Calculated properties

Within LDA, Fe replacing Nb (FeNb) in WNbS₃Te (space group P3m1, no. 156) (1 of 4 replaced) (remark: doubtful) is found to have a density of states within about 0.4 eV of the Fermi level of 0.270 states/eV per atom. Within WC, Ta₄Nb₂CN₅ (space group Pm, no. 6) is found to have a density of states within about 0.4 eV of the Fermi level of 0.138 states/eV per atom. Within PBE, B substituting for P (site 1 of 2) in Mn2P (space group P-62m) (16.7% B) is found to have a density of states within about 0.4 eV of the Fermi level of 0.808 states/eV per atom, a spin polarisation near the Fermi level of 25.00 %, a net spin moment of the cell of 18.85 μB and a largest spin moment on one atom of 2.444 μB. Within LDA, Al₃InSb₃N (space group R3m, no. 160) is found to have a density of states within about 0.4 eV of the Fermi level of 0.304 states/eV per atom and an energy of mixing from In4Sb3N and Al4Sb3N in the P-43m structure of -13.19 meV/atom. O replacing N (ON) (next to 6 Zr) in Hf₂Zr₂CN₃ (space group R3m, no. 160) (1 of 12 replaced) was studied in r²SCAN+rVV10, where its density of states within about 0.4 eV of the Fermi level equals 0.258 states/eV per atom. Within PBEsol, Co₂Ni₂AsP₃ (space group Pmm2, no. 25) is found to have a density of states within about 0.4 eV of the Fermi level of 0.567 states/eV per atom. Fe4N (space group Pm-3m) was studied in PBEsol, where its density of states within about 0.4 eV of the Fermi level equals 1.118 states/eV per atom and its largest spin moment on one atom equals 2.945 μB. Experimentally, Fe4N (Pm-3m) has an ordered moment of 3 μB (for Fe, corner site). Within r2SCAN, a neutral vacancy on the Y sublattice (VY) in YNi₂Ge₂ (space group I4/mmm, no. 139) (supercell of 25 atoms) is found to have a density of states within about 0.4 eV of the Fermi level of 0.665 states/eV per atom. Within r²SCAN+D3(BJ), Bi replacing W (Bi_W) in WVS₂Se₂ (space group P3m1, no. 156) (1 of 4 replaced) is found to have a density of states within about 0.4 eV of the Fermi level of 0.320 states/eV per atom, a spin polarisation near the Fermi level of 13.96 %, a net spin moment of the cell of 5.367 μB and a largest spin moment on one atom of 1.074 μB. Within PBE, Hf3P2Se3 (space group P-62m) is found to have a density of states within about 0.4 eV of the Fermi level of 0.253 states/eV per atom. As replacing S (AsS) (4-fold site) in hexagonal copper monosulfide (5.56% As substitution) was studied in PBE, where its density of states within about 0.4 eV of the Fermi level equals 0.343 states/eV per atom. Nb₄VS₈ (space group P6₃/mmc, no. 194) was studied in PBEsol (remark: doubtful), where its density of states within about 0.4 eV of the Fermi level equals 0.309 states/eV per atom and its spin polarisation near the Fermi level equals 39.27 %.